r²SCAN+rVV10 predicts that the reaction N2H4(g) → NH2* + NH2* (dissociative adsorption; NH2 goes to the In adatom and NH2 to the N rest atom) at an adatom and the nearest rest atom (bare In and bare N) on clean In-adatom InN(000-1)-(2×2) surface (1.30 nm² cell) has a zero-point energy correction to the activation energy from the adsorbed state of -0.13 eV, a zero-point energy correction to the transition-state energy relative to the separated reactants of -0.05 eV, a zero-point vibrational energy (ZPVE) correction to the adsorption energy of the reactant before it reacts of 0.07 eV and a ZPE(product) − ZPE(separated reactants) of -0.02 eV.
r²SCAN+rVV10 predicts that the reaction Si2Cl6 → SiCl3* + SiCl3* (dissociative adsorption; SiCl3 = trichlorosilyl) on InGaZnO4 (amorphous, bare surface) (1.16 nm² cell) (remark: one patch of a glass that a learned potential made; charges from the smooth valence density) has a Σq_Bader over the gas-derived atoms, products adsorbed of 0.56 e.
r²SCAN on HSE06 geometries predicts that Ga on As's site next to N on As's site in zinc-blende GaAs [F-43m] (charge +1, spin 1/2, about C1 symmetry, nucleus: N with 4 Ga at 2.03 to 2.07 Å, part of the defect, 3.99 Å from the atom with the most spin) (remark: in a test radical the isotropic part was over 25% off the all-electron value) has a ¹⁴N Fermi contact hyperfine constant of -0.14 MHz and a ¹⁴N dipolar HFCC A_dip (A∥ = A_iso + 2A_dip) of 0.32 MHz.
HSE06 on r²SCAN geometries gives a Ga atom (bonded to 5 O; 2.50 Å from the defect) at an O vacancy with one H 6.0 Å away (charge -1; as H on metal; the missing O was bonded to 1 In and 2 Ga; the metals nearest to the vacant site are In at 2.0 Å, Zn at 2.3 Å, Ga at 2.5 Å, Ga at 3.0 Å and In at 3.1 Å) in In-Ga-Zn oxide (amorphous, 2:3:1 metal atomic ratio) (remark: such values missed their lab check; a learned potential made the glass; it may ionize in a larger cell; metals trap two of the electrons, and in HSE06 such forms are almost never as stable as charge +1) a ⁷¹Ga quadrupole coupling C_Q (eQV_zz/h) of 15.0 MHz.
r²SCAN on HSE06 geometries gives a defect pair of a tin-on-indium substitution and a zinc-on-indium substitution (Sn(In)–Zn(In)) in c-In2O3 (charge +1, spin 1/2, on the In site with 6 O at a mean 2.19 Å and the In site with 6 O at a mean 2.19 Å, about C1 symmetry, nucleus: Sn with 6 O at 2.06 to 2.14 Å, part of the defect, 5.67 Å from the atom with the most spin) (remark: a lower, rearranged state exists) a N↑ − N↓ in the atom's Voronoi cell of 0.000 electrons.
detailed balance with unit sticking on r²SCAN+rVV10//rev-vdW-DF2 predicts that the cyclo-CH2CH2CH2CHCH adsorption structure on Rh(100) (remark: the same calculation in rev-vdW-DF2 missed its lab check on binding energies) has a log10 k_des (s⁻¹) at 200 °C of -3.4, a log10 k_des (s⁻¹) at 300 °C of 0.2 and a log10 k_des (s⁻¹) at 400 °C of 2.7.
DFT-r2SCAN predicts that the 12 O atoms (those within 4 Å of the defect) at an O vacancy holding one H (charge +1; as H on metal; the missing O was bonded to 4 Zn; nearest metals Zn at 1.6 Å, Zn at 2.0 Å, Zn at 2.1 Å, Zn at 2.9 Å and Zn at 3.5 Å) in amorphous Ga-Zn oxide (Ga:Zn = 1:5) (remark: not checked against measurements; a learned potential made the glass; without the cell's charged background, about 0.2 eV higher per unit of positive charge) has an average O 1s XPS binding-energy shift (initial-state approximation, referenced to the same atoms without the defect) of -0.03 eV.
rev-vdW-DF2//r²SCAN+rVV10 predicts that the reaction Zr* + CH3CN(g) → Zr(CH3CN)* at a top Zr atom (originally bonded to 6 F; already out on the surface, 6.4 Å from its lattice site) on fluorinated monoclinic ZrO2(-111), with 18.0 F per nm² (in a rebuilt form of the surface, 1.33 nm² cell) (remark: not checked against measurements; includes a rearrangement of the surface; the surface has many rebuilt forms, and lower ones may exist; the surface is metastable, as it has a lower form) has a ligand uptake energy (negative = exothermic) of -1.25 eV.
HSE06-D3//r²SCAN+rVV10 predicts that EtSH adsorbed on AlN(10-10), with one F on each top Al and one H on each top N (coverage 1.08 per nm², intact) (remark: not checked against measurements) has an adsorption energy, defined as E(adsorbate/surface) − E(surface) − E(free adsorbate) of -0.70 eV.
harmonic transition-state theory on rev-vdW-DF2 gives the reaction HfHCpCl* → HfH(Cp)* + Cl* on Hf/N-terminated HfN(100) (remark: this method missed its lab check on barriers) a base-10 logarithm of the forward reaction rate constant in s⁻¹ at 200 °C of 3.1, a base-10 logarithm of the forward reaction rate constant in s⁻¹ at 300 °C of 4.8, a base-10 logarithm of the forward reaction rate constant in s⁻¹ at 400 °C of 6.0 and a log10 of the site-normalized backward rate constant in s⁻¹ at unit coverages, 300 °C of 8.9.
RPBE//r²SCAN+rVV10 gives the reaction Ga* + 3 F* + 3 CH3OH(g) → Ga vacancy + Ga(OCH3)3(g) + 3 HF(g) at a top Ga atom (originally bonded to 6 F) on hexacoordinate site on the (01-12) face of GaF3 (2.01 nm² cell) (remark: r2SCAN+rVV10 missed its lab check on which materials etch) an energy change of the overall reaction per etched atom of 3.04 eV.
HSE06-D3(BJ) on r²SCAN+rVV10 geometries predicts that an antiparallel bilayer of GaSe-type AlSe in AbbA AccA stacking (sites lettered from the bottom, anions in capitals) (remark: not checked against measurements; sensitive to the layer spacing, which this method didn't relax) has a relative energy with respect to AbbA BaaB stacking of 89.51 meV per unit cell.
DD-r²SCAN predicts that a defect pair of substitutional platinum and substitutional selenium (Pt(Si)–Se(Si)) in diamond cubic Si [Fd-3m, No. 227] (in its lowest form at each charge) has a lowest of the three principal elastic dipole components, charge +1, Fermi level pinned to the VBM (positive = lattice dilation) of -6.7 eV, an elastic dipole tensor, middle principal component, q = +1, EF at VBM, positive if the defect expands the lattice of 1.2 eV and a largest principal elastic dipole component, q = +1, Fermi level referenced to and set at the VBM (positive sign for lattice dilation) of 10.3 eV.
RPBE//r²SCAN+rVV10 gives the reaction NH3 → NH2* + H* (dissociative adsorption) on bare Ge(100), with buckled dimers (p(2×2)) (1.28 nm² cell) (remark: not checked against measurements) a binding energy before reaction (negative if bound) of -0.64 eV, an energy of the product relative to the separated reactants of -0.15 eV and a ΔE_rxn from the separated reactants to the product, at the most favourable site found of -0.35 eV.
DD-PBE0 on HSE06 geometries gives a defect pair of a silicon-on-carbon antisite and a carbon interstitial (Si(C)–C(i)) in 4H-SiC (4H polytype, charge +1, spin 1/2, on the quasi-cubic site of C, about Cs symmetry, nucleus: Si with 1 C at 1.90 Å and 4 Si at 2.18 to 2.33 Å, part of the defect, 1.9 Å from the atom with the most spin) (remark: this charge is never the stable one; the isotropic part lacks core polarization) an A_iso(²⁹Si) of 21.6 MHz and an axial component b of the ²⁹Si hyperfine tensor (A∥ = a + 2b) of -3.07 MHz.
r²SCAN+rVV10 gives Pca2₁ Hf0.25Zr0.75O2 with 12.5% Ga on cation sites, compensated by vacancies on 3.12% of O sites (stress-free, one quasi-random Zr21Hf7Ga4O62 cell, lowest unconstrained path found for polarization reversal in 32 formula units) (remark: the polar phase is strongly distorted) a transition-state volume per cation of 33.07 Å³ and a theoretical electronic band gap (at the transition state) of 4.0 eV.
r²SCAN-D4//ωB97X-D3(BJ) predicts that the gas-phase dissociative ionization e⁻ + YCp2H → YCpH + Cp⁺ + 2 e⁻ (remark: not checked against measurements) has a reaction threshold energy from thermochemistry at 0 K of 12.63 eV.
r²SCAN+rVV10 gives the etch step (*O)SiF3 + HF(g) + HF(g) → *OH + HF(g) + SiF4(g) (HF breaking the last Si-O back bond, with a second HF as the proton's relay; once the site has reacted with 2 HF) on a-SiO2 (4.1 F/nm²) (at the Si that starts bonded to F at 1.56, F at 1.57, F at 1.57 and O at 1.60 Å, whose 1.60 Å bond breaks, 1.45 nm² cell) (remark: one edge is a state of the slab's back; one patch of a glass that a learned potential made; one site of one small amorphous model; the surface is metastable, as it has a lower form) a lowest unoccupied eigenvalue of the reacted slab, referenced to the vacuum level, with no gas-phase products present of -1.99 eV.
DFT-r2SCAN predicts that iron diffusing by the vacancy mechanism in WC [P-6m2, No. 187] (on W's site, paired with a vacancy of W) (remark: this method missed its lab check) has an activation energy of diffusion at a fixed vacancy concentration of 3.28 eV.
r²SCAN on HSE06 geometries predicts that an iridium-on-gallium substitution (Ir(Ga)) in beta-Ga2O3 (charge +2, spin 1, on the Ga site with 6 O at a mean 2.00 Å, about Cs symmetry, nucleus: O with 2 Ga at 1.90 to 2.03 Å and 1 Ir at 1.94 Å, 1.94 Å from the atom with the most spin, mean of 2 alike) (remark: in a test radical the isotropic part was over 25% off the all-electron value) has an isotropic ¹⁷O hyperfine constant A_iso of -13.4 MHz and a uniaxial hyperfine constant b of the oxygen-17 nucleus (A∥ = a + 2b) of -13.7 MHz.
r²SCAN-D4//ωB97X-D3(BJ) predicts that the gas-phase dissociative ionization e⁻ + AlH(SMe) → AlH + SMe⁺ (rearranged) + 2 e⁻ (remark: not checked against measurements) has a reaction threshold energy from thermochemistry at 0 K of 10.65 eV.
optB88-vdW//rev-vdW-DF2 predicts that Ni(iPr-dad)2 adsorbed on Al/Ni-terminated NiAl(110) precovered with 21.9 Ni per nm² (1.64 nm² cell, iPr-dad: 1,4-diisopropyl-1,4-diazabutadiene) (remark: the same calculation in rev-vdW-DF2 missed its lab check on clean surfaces; it binds differently on the clean surface) has a change in adsorption energy relative to the clean surface (positive = weaker binding) of -1.53 eV.
ωB97M-V/SMD//B3LYP-D4 predicts that the second intermediate in the aqueous cleavage of the Si-N bond of Si(OH)3-NHSiH3 (a cluster model of silicon nitride) by water (4 further explicit waters, in pure water, associative path; at this point: adduct) has a Si–N(leaving group) Wiberg bond index of 0.42, a q_IAO(central Si) of 1.85 e and a leaving N atom charge (IAO) of -0.94 e.
binary-encounter-Bethe (BEB) theory on G0W0 levels//ωB97X-D3(BJ) gives gaseous CdBr2 (name: cadmium dibromide) (remark: this method missed its lab check) a peak electron-impact TICS of 12.8 Å².
RPBE on rescaled r²SCAN geometries predicts that chlorine trapped by the nitrogen vacancy in Nb4N3 [I4/mmm, No. 139] (the lowest of the inequivalent N sites, Cl next to 6 Nb and 8 N, including the vacancy's formation, Cl taken from HCl with release of H2, removed N referred to the pure element) (remark: not checked against measurements) has an E_sol (no ZPE) of 4.93 eV and a ZPE-corrected solution energy (ZPE from r2SCAN) of 4.95 eV.
DFT-PBEsol gives a rutile (TiO2)_16 cell with B occupying 3 of the Ti sites and 1 of the interstitial sites (lowest arrangement found, stress-free, space group P1, the ideal rutile cell's axes a ≤ b) (remark: the same calculation in r2SCAN+rVV10 missed its lab check; the rutile cell can't hold a distortion that may lower it; the cell is polar, so this may be a frozen ferroelectric's response; undoped rutile TiO2 comes out much too soft) a frequency of the soft mode polarized along a of 57 cm⁻¹, a wavenumber of the soft transverse optical phonon polarised along b of 57 cm⁻¹, a frequency of the c-polarised soft phonon of 143 cm⁻¹, a soft-mode dielectric strength normalised to the sum over all polar phonons (E ∥ a) of 0.47, a relative contribution of the soft mode to the lattice dielectric constant along b of 0.49 and a soft-mode dielectric strength normalised to the sum over all polar phonons (E ∥ c) of 0.07.
rev-vdW-DF2 gives the reaction Si2Cl6* → 2 SiCl3* on Mo/Si-terminated tetragonal MoSi2(110) (remark: this method missed its lab check; the barrier may be too low, as DFT didn't follow the whole path; it probably has a faster way to split) an activation barrier relative to the adsorbed reactant of 0.25 eV and a transition-state energy relative to the gas-phase reactant of -1.86 eV.
CCSD(T)//ωB97X-D3(BJ) predicts that the gas-phase oxidative addition of Cl2 to RhCl(CO) to form RhCl3(CO) (remark: the same calculation in ωB97M-V missed its lab check on transition metals' reaction enthalpies) has a H(products) − H(reactants) at 298 K of -214.1 kJ/mol.
rev-vdW-DF2 predicts that bond scission in CH3C(CH2)N* to give CH3CN* and CH2* on Si-terminated CoSi2(111) with a pre-existing N adlayer of 5.4 atoms per nm² (1.12 nm² cell) (remark: not checked against measurements; the surface itself rearranges; the layer rearranges into a lower form than its reference; the layer has a lower arrangement that the search missed; may include a further rebuilding of the surface; the layer is metastable) has a ΔE of reaction with adsorbates at infinite separation of 1.51 eV.
RPBE on rescaled r²SCAN geometries gives a freestanding nanowire (growth direction [001], diameter 0.78 nm) of TiSi2 [Cmcm, No. 63] (12 atoms per repeat, as Ti4Si8) a max. site magnetic moment of 0.86 μ_B, a lowest signed atom-resolved magnetic moment (positive along the largest moment) of -0.05 μ_B and a summed site magnetic moments Σm_i per 12-atom cell of 1.19 μ_B.
DFT-HSE06 gives a Ge atom (bonded to 3 Si at 2.38 to 2.48 Å; 0.0 Å from the defect's centre; 0.4 Å into the Si0.75Ge0.25 from the interface) at a Ge dangling bond (backed by three Si) (charge -1; 0.4 Å into the Si0.75Ge0.25 from the interface) in a stack of SiO2 on relaxed Si0.75Ge0.25(001) (remark: one small model of the interface; the alloy is an ordered stand-in) a ground-state IAO charge of Ge of -0.33 e.
r²SCAN molecular dynamics gives one impact of a neutral 5 eV Cl atom on reconstructed clean β-Si3N4(0001) (incident along the normal, on a line that passes 1.78 Å from N 0.8 Å below the top and 0.46 Å from Si 1.9 Å below the top, slab at 0 K, depths below the host's highest atom, negative above it) (remark: the total energy wasn't well conserved; one trajectory, not a mean) an E_kin of the projectile at 1.3 fs of 5.36 eV, an E_kin of the projectile at 12.9 fs of 5.62 eV, an E_kin of the projectile at 24.1 fs of 5.77 eV, an E_kin of the projectile at 35.8 fs of 4.30 eV, an E_kin of the projectile at 47.1 fs of 0.86 eV and an E_kin of the projectile at 61.1 fs of 1.07 eV.